HSE gives N on O's site with added F near the interface of amorphous HfO2 on amorphous In2O3 (5.5 Å into the amorphous In2O3 from interface 1) (remark: one site in one model; a metastable level; the glass itself may hold the carrier; includes a wider rearrangement of the stack; an unsure charge correction; its depth differs with its charge; this method missed its lab check) an E$_t$ − E$_v$ (+5/+4), a-In$_2$O$_3$ of 0.76 eV.